Formula & Space group & Case & Functional & Remark & Result \\
\hline
amorphous Ga-Zn oxide (Ga:Zn = 1:2) & - & O atom (bonded to 1 Ga and 3 Zn; 3.28 Å from the defect) at an O vacancy (charge +2; the missing O was bonded to 4 Zn; nearest metals Zn at 2.2 Å, Zn at 2.6 Å, Zn at 2.8 Å, Ga at 3.1 Å and Zn at 3.3 Å) & LAK on r2SCAN geometries & such values missed their lab check; a learned potential made the glass; includes a lasting rearrangement of the glass; the sign means little, as η is near 1 & oxygen-17 quadrupolar coupling C_Q -2.28 MHz \\
Zn diffusion along the [1$\bar{1}$00] symmetric tilt boundary with a (11$\bar{2}$4) boundary plane in hcp Ru & - & - & RPBE & the same calculation in r2SCAN missed its lab check & Zn–V pair migration energy along [1$\bar{1}$00] (Ru sites) 1.58 eV; Zn–V pair migration energy along [22$\bar{4}$$\bar{3}$] (Ru sites) 1.62 eV; activation energy for migration of the Zn interstitial or interstitialcy along [1$\bar{1}$00] 1.97 eV; activation energy for migration of the Zn interstitial or interstitialcy along [22$\bar{4}$$\bar{3}$] 1.67 eV \\
(Sc, V) co-doped monoclinic HfO$_{2}$ (P21/c) with 9.38% Sc and 9.38% V on the cation sites & - & relaxed lattice parameters and positions (zero stress), one Hf$_{26}$Sc$_{3}$V$_{3}$O$_{64}$ SQS, no configurational averaging & LDA & - & mean static relative permittivity at constant strain 22.0; smallest eigenvalue of the static ε$_{r}$ tensor at zero strain change 17.1; middle principal static relative permittivity at fixed strain 23.6; highest principal static relative permittivity at constant strain 25.1 \\
the gas-phase oxidative addition Pt(acac)2 + CH3OH → PtH(CH3O)(acac)2 & - & acac: acetylacetonate & PW6B95-D3(BJ)//ωB97X-D3(BJ) & the same calculation in ωB97M-V missed its lab check on transition metals' reaction enthalpies & 298 K reaction enthalpy 104.8 kJ/mol \\
Ti(OiPr)4 adsorbed on Si0.5Ge0.5(100), with OH on each dimer's Si and H on its Ge, on alternate sides of the row & - & non-dissociative adsorption, θ = 0.41 nm⁻² & RPBE-D3//r2SCAN+rVV10 & not checked against measurements; one random arrangement of the alloy & adsorption energy E$_{ads}$ (negative = exothermic) -1.20 eV \\
cubic diamond (carbon) & - & magnesium–arsenic complex (Mg$_{C}$–As$_{C}$), charge 0, spin 1/2, about C3v symmetry, nucleus: C with 3 C at 1.48 to 1.57 Å and 1 Mg at 1.82 Å, 2.48 Å from the atom with the most spin, mean of 3 alike & HSE06 & - & A(¹³C) principal value (smallest in magnitude) 33.3 MHz; intermediate-magnitude principal value of the ¹³C hyperfine tensor 33.8 MHz; A(¹³C) principal value (largest in magnitude) 85.0 MHz; part of the ¹³C hyperfine constant a$_{iso}$ due to core-electron spin polarization -19.6 MHz \\
pristine Al(110) after an uptake of 4.4 O atoms nm⁻² & - & recoil ejection of AlO from the surface, whole AlO group kicked away from the surface along its normal, ligands shared with neighbours included, 1 Al-Al, 3 Al-O and 1 O-Al surface bonds, Al 0.94 Å below the topmost atom, 0.90 nm² slab cell at 0 K & r2SCAN & - & length of its Al-Al bond to the surface (before the kick) 2.68 Å; mean aluminum-oxygen bond length to the surface before the kick 1.81 Å; initial length of the O–Al bond to the surface 1.71 Å; Al-O bond length within the group before the kick 1.70 Å; net Bader charge on the group before the kick 0.83 e; atoms-in-molecules (AIM) charge on the kicked Al before the impulse 2.47 e \\
In-Ga-Zn oxide (amorphous, 10:1:1 metal atomic ratio) & - & Ga atom (bonded to 4 O; 3.06 Å from the defect) at two interstitial H from a split H2 (charge 0; as one H on metal and a hydroxyl; the metals nearest to either H are In at 1.9 Å, In at 2.0 Å, In at 2.5 Å, In at 2.6 Å and In at 2.7 Å) & HSE06 on r2SCAN geometries & such values missed their lab check; a learned potential made the glass & ⁷¹Ga C_Q 14.2 MHz \\
aminated (001) surface of monoclinic HfO$_{2}$ with 3.8 bridging NH$_{2}$ and 3.8 bridging OH groups per nm² & - & C atom (bonded to O and 2 C, and to N of the surface) of intact adsorbed hexafluoroacetylacetone (enol), surface coverage 0.95 nm⁻² & PBEsol ΔSCF on r2SCAN+rVV10 geometries & not checked against measurements; the surface is metastable, as it has a lower form; at best metastable, as a reacted form is lower; a bond of the surface opens & C 1s core-level shift vs. gas-phase hexafluoroacetylacetone (reference C bonded to O and 2 C, 1.23, 1.43 and 1.54 Å from its non-H neighbours) -2.03 eV \\
amorphous In-Ga-O with In:Ga = 1:2 & - & O atom (bonded to 2 Ga; 3.24 Å from the defect) at interstitial H (charge -1; as a hydroxyl; nearest metals Ga at 2.4 Å, In at 2.6 Å, Ga at 2.7 Å, Ga at 2.8 Å and Ga at 3.1 Å) & HSE06 on r2SCAN geometries & such values missed their lab check; a learned potential made the glass; metals trap two of the electrons, and in HSE06 such forms are almost never as stable as charge +1; includes a lasting rearrangement of the glass & oxygen-17 quadrupolar coupling C_Q -6.12 MHz \\
SrO-terminated tetragonal SrTiO$_{3}$ (001), bare before modification, with 2.5 O/nm² substituted by 2 Cl each & - & reaction O(surface) + Cl2(g) → 2 Cl(surface) + 1/2 O2(g), surface unit cell of 1.21 nm² & HSE06//r2SCAN+rVV10 & not checked against measurements; a rebuilt layer, which a real surface needn't reach & ΔE$_{r}$ averaged over coverage from 0 to this value -2.41 eV \\
Mo(110)-(2×1)-O with O in threefold hollows at half-monolayer coverage & - & band of the symmetric Mo-N stretch of N bonded to two C and two Mo (mixed with the torsion of CH3 bonded to N; motion of the slab's own bonds; one mode per cell) at the reacting site after the step SiMe3(NMe2) → SiMe3* + NMe2*, 1.1 nm² supercell & rev-vdW-DF2 & not checked against measurements; the product may have lower forms; less sure, as it couples to atoms that were held & IR band intensity per simulation cell (electric field along the surface normal) 1.3 km/mol \\
an O vacancy in amorphous In-Ta oxide (In:Ta = 5:1) & - & Fermi level at the conduction band minimum, against ½O2 & HISS & a learned potential made the glass; not checked against measurements; single trapped electrons weren't searched, and may be lower in hybrids; some of its traps are shallow in r2SCAN, and may ionise in a larger cell; at some sites another trap is over 1 eV lower & standard deviation of the formation energy over sites, charge state 0 0.66 eV \\
amorphous La$_{2}$Si$_{2}$O$_{7}$ network & - & reaction Si-O + H2 → Si-H + H-O of one molecule with one Si-O bond, lowest identified by screening such bonds & rev-vdW-DF2 on r2SCAN+rVV10 geometries & barely checked against measurements; a learned potential made the glass; probably about 0.2 eV too low, to judge by coupled cluster on molecules; the search is unsure in glasses with a metal; the attacked bond doesn't fully break & transition state energy E$_{TS}$ (referenced to the free gas and pristine glass) 1.30 eV \\
hafnium orthosilicate & I4$_{1}$/amd, No. 141 & cobalt dopant on a hafnium site (Co$_{Hf}$), charge -3, spin 1, about C2v symmetry, nucleus: O with 1 Si at 1.60 Å, 1 Hf at 2.10 Å and 1 Co at 2.15 Å, 2.15 Å from the atom with the most spin, mean of 2 alike & HSE06 & - & ¹⁷O hyperfine coupling (A$_{xx}$ + A$_{yy}$ + A$_{zz}$)/3 -15.7 MHz; electron–nuclear dipolar coupling constant T for ¹⁷O (A∥ = A$_{iso}$ + 2T) -1.47 MHz; C$_{Q}$(¹⁷O) -2.51 MHz; EFG asymmetry parameter η 0.76; spin density integrated over the atom's Voronoi cell 0.009 electrons; integrated s spin density inside the atomic PAW sphere 0.003 electrons \\
interstitial O close to the interfaces between SiO$_{2}$ and both polar basal faces of 4H-SiC (model 3) & - & 0.7 Å into the amorphous SiO2 from interface 1, the Si face, (0001), of 4H-SiC against SiO2, bonded to 1 C + 1 Si at charge +2, bonded to 2 Si at charge -2 & HSE06 & one site in one model; this method missed its lab check; includes rebonding & ΔQ (+2/0) 4.9 amu^½ Å \\
clean Ge(100)-p(2×2) (buckled dimers) + 1.6 HBr/nm² & - & recoil ejection of Br from the surface, topmost Br, bonded to 1 surface Ge atom, initial velocity along the outward normal, 1.28 nm² supercell, T = 0 K & RPBE on r2SCAN geometries & the same calculation in r2SCAN missed its lab check on differences between elements' cohesive energies & unrelaxed binding energy of Br (cost of removal as a neutral atom, all atoms fixed) 2.95 eV \\
In-Ga-Zn oxide (amorphous, 2:1:3 metal atomic ratio) & - & Zn atom (bonded to 4 O at 1.95 to 2.07 Å), defect-free, melt-quenched sample 3 & r2SCAN & such values missed their lab check; a learned potential made the glass & ⁶⁷Zn quadrupole coupling constant (C_Q) 24.4 MHz; EFG asymmetry parameter η 0.06 \\
the gas-phase dissociation ScCl3(thf) → ScCl3 + THF & - & thf: tetrahydrofuran & ωB97M-V//ωB97X-D3(BJ) & not checked against measurements & D_0 1.67 eV \\
the reaction AlCl2F* → AlCl2* + F* on Al/Ir-terminated IrAl(110) precovered with 11.7 F per nm² & - & 1.02 nm² cell & r2SCAN+rVV10//rev-vdW-DF2 & the same calculation in rev-vdW-DF2 missed its lab check on clean surfaces' barriers; the surface itself rearranges; an adsorbed state may be short-lived; the layer has a lower arrangement that the search missed; the layer rearranges into a higher form than its reference, and a lower one may exist; may include a further rebuilding of the surface; only an estimate, as no saddle converged & E$_{a}$ from the adsorbed reactant 1.64 eV \\
zirconium disilicide & Cmcm, No. 63 & free-standing [001] NW (diameter 0.42 nm), 3 atoms per unit cell, composition ZrSi$_{2}$, T = 300 K, transport along the wire axis & r2SCAN & not checked against measurements; magnetic here, unlike the bulk, perhaps spuriously; another spin state competes & ballistic conductance for a Fermi level shift of -0.2 eV 0.940 G₀; ballistic conductance for a Fermi level shift of -0.1 eV 1.08 G₀; ballistic conductance for a Fermi level shift of +0.1 eV 0.864 G₀; ballistic conductance for a Fermi level shift of +0.2 eV 0.598 G₀ \\
clean tantalum (110) surface & - & reaction GaMe3 → GaMe2* + Me* (dissociative adsorption), surface cell area 1.23 nm² & r2SCAN+rVV10 & not checked against measurements & precursor-state adsorption energy before reaction (negative = bound) -2.16 eV; energy change on going from the separated reactants to the product -3.23 eV \\
F at the Σ9 (114)[1$\bar{1}$0] symmetric tilt grain boundary in fcc Cu & - & substitutional at Cu site, 3.69 solute atoms/nm² & LAK + Landauer transport & the same calculation in r2SCAN missed its lab check on pure metals' clean boundaries; a lower structure may exist; the solute changed the boundary's structure; may not be converged & additional specific resistance due to the solute 0.286 fΩ m²; Sharvin-corrected specific resistance 0.408 fΩ m²; mean reflection coefficient for electrons 31.5 %; area-normalized Landauer conductance 0.7736 ×10¹⁵ S/m² \\
reaction Al(CH3CH(CH2)CH3)3* → Al(CH3CH(CH2)CH3)2* + CH3CH(CH2)CH3* on Al-terminated RuAl(100) precovered with 1.9 CH3CH(CH2)CH3 per nm² & - & 1.61 nm² surface supercell & rev-vdW-DF2 & this method missed its lab check on clean surfaces' barriers & E$_{a}$ from the adsorbed reactant 0.80 eV \\
interstitial O at the 180° domain wall on (100) in polar orthorhombic (Pca21) Hf$_{0.5}$Zr$_{0.5}$O$_{2}$ & - & tetragonal pattern inverted, polar layers in register, layer-ordered cations alternating along c, defect in charge state -2 at (0, 0, 0.5) (non-polar parent cell), wall coverage 1 per 51 Å² & PBEsol on r2SCAN+rVV10 geometries & not checked against measurements; uncorrected for its images' field, which can attract the wall & unsigned energy difference of the defect between the two domains 0.010 eV \\
gaseous La(SH)3 & - & name: tris(sulfanyl)lanthanum & binary-encounter-Bethe (BEB) theory on G0W0 levels//ωB97X-D3(BJ) & not checked against measurements & maximum total ionisation cross section by electron impact 19.4 Å²; electron ionization (EI) cross-section peak energy 58 eV \\
Ti5Si3 & P63/mcm & Ga migration by the vacancy mechanism, on Ti's site, paired with a vacancy of Ti & RPBE on r2SCAN geometries & not checked against measurements; an upper bound; activation energies built on it missed their lab check & E$_{m}$ along [001] 2.25 eV; upper bound on the 3D migration barrier 2.64 eV; highest saddle-point energy for solute jumps, relative to the most stable solute–vacancy pair 0.71 eV \\
F-passivated Si(111) & - & reaction H(g) + F* → HF(g) (abstraction by a radical) at a surface Si atom, surface cell area 1.15 nm² & HSE06-D3(BJ)//r2SCAN+rVV10 with a ωB97M-V cluster correction & not checked against measurements & precursor-state adsorption energy before reaction (negative = bound) 0.02 eV; energy of reaction between isolated reactants and isolated products -0.22 eV; energy of the adsorbed products relative to the separated reactants, before desorption -0.46 eV; E$_{des}$ (product) 0.25 eV \\
bare monoclinic ZrO2(-111) & - & C atom (bonded to 2 H, N and C, and to Zr of the surface) of intact adsorbed Zr(NEtMe)4, coverage 0.75 per nm² & r2SCAN ΔSCF on r2SCAN+rVV10 geometries & its lab check passed, but had no case like this & C 1s BE (vs. E$_{vac}$ of the adsorbate-free surface, one-point calibration to experiment) 290.73 eV \\
H$_{2}$O$_{2}$ adsorbed at the bare (0001) face of β-Si$_{3}$N$_{4}$ & - & non-dissociative adsorption, θ = 0.67 nm⁻² & r2SCAN+rVV10 & not checked against measurements; the surface is metastable, as it has a lower form; at best metastable, as a reacted form is lower in r2SCAN+rVV10 & adsorption energy E$_{ads}$ (negative = exothermic) -2.05 eV \\
gallium(III) nitride & - & vacancy–phosphorus complex (Va$_{N}$–P$_{N}$), N↑ − N↓ equivalent to 1 μB at q = 0 and 0 μB at q = -1 & DD-r2SCAN + one-dimensional multiphonon theory with HSE06 coupling & depends on where the coupling is taken; such values missed their lab check badly, and real capture can be far faster & direct multiphonon-emission cross section for conduction-band electron capture at room temperature, q = 0 7.9e-16 cm² \\
aluminium nitride & - & vacancy–hafnium complex (Va$_{N}$–Hf$_{Al}$), charge +1, spin 1/2, about Cs symmetry, nucleus: Al with 3 N at 1.88 to 1.91 Å, 3.01 Å from the atom with the most spin, mean of 2 alike & DD-PBE0 on HSE06 geometries & - & ²⁷Al C$_{Q}$ 7.63 MHz; spin density integrated over the atom's Voronoi cell 0.151 electrons \\